Simulation summary

When TaCu3 (P4/mmm) is calculated with DFT (LDA), the N(E) within ~0.4 eV of E_F is 0.605 states/eV per atom. We ran DFT (PBEsol) on Nb-site Sn in ScNbAs (P4/nmm) (1 in every 8 substituted) and found that its N(E) within ~0.4 eV of E_F is 0.622 states/eV per atom. We ran rMS-RPBEl on neutral interstitial B in YCu6Ge2 (P4/mmm) (cell size N_atoms = 36) and found that its N(E) within ~0.4 eV of E_F is 0.319 states/eV per atom. We ran DFT (PBEsol) on O-site N (next to 2 Ta) in Sr3Ta2TiO9 (P-3m1) (x_N = 11.1%) and found that its N(E) within ~0.4 eV of E_F is 0.173 states/eV per atom. We ran DFT (PBEsol) on a neutral O vacancy in LuCu2O4 (I41/a) (cell size N_atoms = 28) and found that its N(E) within ~0.4 eV of E_F is 0.393 states/eV per atom, its spin polarization ratio near the Fermi energy is 18.31 %, its total spin magnetic moment of the cell is 3.084 μB and its highest spin moment of any atom is 0.321 μB. We ran DFT (PBEsol) on Al-site Cr in B8 aluminum phosphide (1 in every 18 substituted) and found that its N(E) within ~0.4 eV of E_F is 0.188 states/eV per atom, its spin polarization ratio near the Fermi energy is 12.54 %, its total spin magnetic moment of the cell is 2.856 μB and its highest spin moment of any atom is 2.530 μB. When a neutral La interstitial in SrLa2Bi9 (P4/mmm) (24-atom cell) is calculated with vdW-DF2 (remark: doubtful), the N(E) within ~0.4 eV of E_F is 0.489 states/eV per atom. We ran DFT (PBEsol) on vanadium-site Pd in trirutile WV2O6 (1 in every 8 substituted) and found that its N(E) within ~0.4 eV of E_F is 0.500 states/eV per atom, its spin polarization ratio near the Fermi energy is 53.22 %, its total spin magnetic moment of the cell is 10.78 μB and its highest spin moment of any atom is 1.293 μB. We ran DFT (PBEsol) on LaYNiCu (Amm2) and found that its N(E) within ~0.4 eV of E_F is 0.860 states/eV per atom. When Fe substituting for Ir in HfIrRhSn (I-4m2) (12.5% Fe) is calculated with hybrid DFT (HSE06) (remark: doubtful: the average over energy may be far from the value at the Fermi level itself, and can even change the other way), the N(E) within ~0.4 eV of E_F is 0.173 states/eV per atom. When FeCo5Ni12 (Cmmm) is calculated with DFT (PBEsol), the N(E) within ~0.4 eV of E_F is 1.097 states/eV per atom, the spin polarization ratio near the Fermi energy is -63.26 %, the Voigt–Reuss–Hill shear modulus is 117.0 GPa, the modulus of elasticity (Hill average) is 300.5 GPa, the highest spin moment of any atom is 2.676 μB and the Hill-averaged Poisson ratio is 0.284. We ran hybrid DFT (HSE06) on Zr substituting for Ti in Ti2Nb2GaC3 (P63/mmc) (25% Zr) and found that its N(E) within ~0.4 eV of E_F is 0.363 states/eV per atom. We ran hybrid DFT (HSE06) on MoAl (Fd-3m) (remark: doubtful: the average over energy may be far from the value at the Fermi level itself, and can even change the other way) and found that its N(E) within ~0.4 eV of E_F is 0.252 states/eV per atom. When a neutral Ti-on-Co antisite (6-fold site) in cobalt orthotitanate (Imma) (cell size N_atoms = 28) is calculated with DFT (PBEsol) (remark: not the ground state), the N(E) within ~0.4 eV of E_F is 0.540 states/eV per atom, the spin polarization ratio near the Fermi energy is -76.36 %, the total spin magnetic moment of the cell is 18.98 μB and the highest spin moment of any atom is 2.428 μB. We ran rev-vdW-DF2 on Zn-site Ga (site 1 of 2) in Au10Zn2Bi (P-1) (1 in every 4 substituted) and found that its N(E) within ~0.4 eV of E_F is 0.339 states/eV per atom. We ran HSEsol on silicon carbide (Cm) and found that its N(E) within ~0.4 eV of E_F is 0.060 states/eV per atom.